Calculated properties

At the HSE06 hybrid DFT level, Au on Si's site next to N on Si's site in diamond cubic Si (Fd-3m) (charge +1, spin 1/2, about C1 symmetry, nucleus: Au with 3 Si at 2.42 to 2.44 Å, part of the defect, 2.42 Å from the atom with the most spin) shows a Voronoi spin population of the atom of 0.186 electrons, a s-orbital spin population in the atom's PAW sphere of -0.005 electrons, a PAW-sphere p spin population of the atom of 0.090 electrons and a d-orbital spin population in the atom's PAW sphere of 0.032 electrons.
At the HSE06 hybrid DFT level, copper at an interstitial site in alpha-quartz silicon(IV) oxide (charge +2, spin 1/2, about C1 symmetry, nucleus: Si with 4 O at 1.57 to 1.69 Å, 2.76 Å from the atom with the most spin, the lower in isotropic coupling's size of 2 such) shows a Voronoi spin population of the atom of -0.001 electrons and a d-orbital spin population in the atom's PAW sphere of -0.001 electrons.
At the DD-PBE0 on HSE06 geometries level, interstitial C in 4H-SiC (P63mc) (4H polytype, charge -1, spin 1/2, about Cs symmetry, nucleus: Si with 4 C at 1.78 to 1.90 Å, 1.78 Å from the atom with the most spin, the lower in isotropic coupling's size of 2 such) shows a Voronoi spin population of the atom of 0.011 electrons.
At the HSE06 hybrid DFT level, iron at an interstitial site in monoclinic hafnium(IV) oxide (P2_1/c) (charge +2, spin 2, about Ci symmetry, nucleus: Hf with 7 O at 2.04 to 2.24 Å and 1 Fe at 2.54 Å, 2.54 Å from the atom with the most spin, mean of 2 alike) shows a Voronoi spin population of the atom of -0.022 electrons, a s-orbital spin population in the atom's PAW sphere of -0.001 electrons, a PAW-sphere p spin population of the atom of -0.001 electrons and a d-orbital spin population in the atom's PAW sphere of -0.020 electrons.